Task: estimate the r²SCAN + spin-orbit coupling result for SnCaS2 (space group P2_1/m, No. 11) (remark: The undoped crystal's own electrons and holes change the coefficient by 10 μV/K or more up to 10¹⁸ per cm³ at 900 K, and the second set's often at heavier doping and lower temperature too. Those values hang on the gap, and on giving electrons and holes the same relaxation time. r2SCAN usually makes a gap too narrow. HSE06 gives these bands a gap of 0.81 eV).
Answer: smallest eigenvalue of the σ/τ tensor at zero doping and 300 K 1.7e-06 ×10¹⁸ per Ω m s, smallest eigenvalue of the σ/τ tensor at zero doping and 600 K 0.0015 ×10¹⁸ per Ω m s and smallest eigenvalue of the σ/τ tensor at zero doping and 900 K 0.016 ×10¹⁸ per Ω m s

Q: What does HSE06 + spin-orbit coupling give for Ba4As2S (space group I-42d, No. 122)?
A: The undoped electrical conductivity over relaxation time along the a axis at 900 K is 0.00016 ×10¹⁸ per Ω m s and the ratio of c-axis electrical conductivity to relaxation time at 900 K without doping is 0.00019 ×10¹⁸ per Ω m s.

Q: What does HSE06 + spin-orbit coupling give for In4ZnP4S (space group R3m, No. 160)?
A: The 900 K conductivity-to-relaxation-time ratio (undoped) is 0.00089 ×10¹⁸ per Ω m s.

Q: What does HSE06 + spin-orbit coupling give for monoclinic InSe (space group C2/m)?
A: The 900 K conductivity-to-relaxation-time ratio (undoped) is 0.00053 ×10¹⁸ per Ω m s.

Q: What does r²SCAN + spin-orbit coupling give for Cd2Sn2Sb3P (space group C2) (remark: The undoped crystal's own electrons and holes change the coefficient by 10 μV/K or more up to 10¹⁸ per cm³ at 300 K, up to 10¹⁹ at 600 K and up to 10²⁰ at 900 K, and the second set's often at heavier doping and lower temperature too. Those values, of which some even have their sign reversed, hang on the gap, and on giving electrons and holes the same relaxation time. r2SCAN usually makes a gap too narrow. HSE06 gives these bands a gap of 0.26 eV)?
A: The σ/τ (undoped, best-conducting axis, 300 K) is 0.32 ×10¹⁸ per Ω m s, the σ/τ (undoped, best-conducting axis, 600 K) is 1.1 ×10¹⁸ per Ω m s, the σ/τ (undoped, best-conducting axis, 900 K) is 2.2 ×10¹⁸ per Ω m s, the second-largest eigenvalue of the σ/τ tensor at zero doping and 300 K is 0.21 ×10¹⁸ per Ω m s, the second-largest eigenvalue of the σ/τ tensor at zero doping and 600 K is 0.74 ×10¹⁸ per Ω m s and the second-largest eigenvalue of the σ/τ tensor at zero doping and 900 K is 1.6 ×10¹⁸ per Ω m s.

Q: What does HSE06 + spin-orbit coupling give for GaSrBaGeN (space group P2_1/m, No. 11)?
A: The smallest eigenvalue of the σ/τ tensor at zero doping and 300 K is 0.00063 ×10¹⁸ per Ω m s, the smallest eigenvalue of the σ/τ tensor at zero doping and 600 K is 0.062 ×10¹⁸ per Ω m s and the smallest eigenvalue of the σ/τ tensor at zero doping and 900 K is 0.35 ×10¹⁸ per Ω m s.

Task: estimate the r²SCAN + spin-orbit coupling result for ZnSr2P2 (space group Cmc2_1, No. 36).
Answer: undoped electrical conductivity over relaxation time along the a axis at 600 K 0.00011 ×10¹⁸ per Ω m s, undoped electrical conductivity over relaxation time along the a axis at 900 K 0.0093 ×10¹⁸ per Ω m s, intrinsic b-axis conductivity normalised by the relaxation time τ at 600 K 1.8e-05 ×10¹⁸ per Ω m s, intrinsic b-axis conductivity normalised by the relaxation time τ at 900 K 0.0014 ×10¹⁸ per Ω m s, ratio of c-axis electrical conductivity to relaxation time at 600 K without doping 3e-05 ×10¹⁸ per Ω m s and ratio of c-axis electrical conductivity to relaxation time at 900 K without doping 0.0028 ×10¹⁸ per Ω m s

Task: estimate the r²SCAN + spin-orbit coupling result for ScAgSrTe3 (space group P2_1/m, No. 11) (remark: The undoped crystal's own electrons and holes change the coefficient by 10 μV/K or more up to 10¹⁸ per cm³ at 600 K and up to 10¹⁹ at 900 K, and the second set's often at heavier doping and lower temperature too. Those values hang on the gap, and on giving electrons and holes the same relaxation time. r2SCAN usually makes a gap too narrow. HSE06 gives these bands a gap of 0.81 eV).
Answer: 300 K conductivity-to-relaxation-time ratio (undoped) 0.00024 ×10¹⁸ per Ω m s, 600 K conductivity-to-relaxation-time ratio (undoped) 0.049 ×10¹⁸ per Ω m s and 900 K conductivity-to-relaxation-time ratio (undoped) 0.37 ×10¹⁸ per Ω m s

Task: estimate the HSE06 + spin-orbit coupling result for Sr5Sb3F (space group I4/mcm, No. 140).
Answer: 600 K conductivity-to-relaxation-time ratio (undoped) 0.00036 ×10¹⁸ per Ω m s and 900 K conductivity-to-relaxation-time ratio (undoped) 0.016 ×10¹⁸ per Ω m s

Task: estimate the r²SCAN + spin-orbit coupling result for monoclinic Cu2GeS3 (space group Cc) (remark: The undoped crystal's own electrons and holes change the coefficient by 10 μV/K or more up to 10¹⁹ per cm³ at 600 K and up to 10¹⁹ at 900 K, and the second set's often at heavier doping and lower temperature too. Those values, of which some even have their sign reversed, hang on the gap, and on giving electrons and holes the same relaxation time. r2SCAN usually makes a gap too narrow. HSE06 gives these bands a gap of 1.20 eV).
Answer: σ/τ (undoped, best-conducting axis, 300 K) 0.00068 ×10¹⁸ per Ω m s, σ/τ (undoped, best-conducting axis, 600 K) 0.11 ×10¹⁸ per Ω m s, σ/τ (undoped, best-conducting axis, 900 K) 0.81 ×10¹⁸ per Ω m s, second-largest eigenvalue of the σ/τ tensor at zero doping and 300 K 0.00037 ×10¹⁸ per Ω m s, second-largest eigenvalue of the σ/τ tensor at zero doping and 600 K 0.064 ×10¹⁸ per Ω m s and second-largest eigenvalue of the σ/τ tensor at zero doping and 900 K 0.44 ×10¹⁸ per Ω m s

Task: estimate the r²SCAN + spin-orbit coupling result for Bi2Ba4O9 (space group P-1, No. 2) (remark: The undoped crystal's own electrons and holes change the coefficient by 10 μV/K or more up to 10¹⁸ per cm³ at 900 K, and the second set's often at heavier doping and lower temperature too. Those values hang on the gap, and on giving electrons and holes the same relaxation time. r2SCAN usually makes a gap too narrow. HSE06 gives these bands a gap of 2.25 eV; The holes are so heavy that they may hop rather than move in bands, which the calculation assumes).
Answer: σ/τ (undoped, best-conducting axis, 900 K) 0.0030 ×10¹⁸ per Ω m s, second-largest eigenvalue of the σ/τ tensor at zero doping and 900 K 0.0014 ×10¹⁸ per Ω m s and smallest eigenvalue of the σ/τ tensor at zero doping and 900 K 0.00073 ×10¹⁸ per Ω m s

Q: What does r²SCAN + spin-orbit coupling give for Ba4SrTe5 (space group R-3m)?
A: The 900 K conductivity-to-relaxation-time ratio (undoped) is 0.00022 ×10¹⁸ per Ω m s.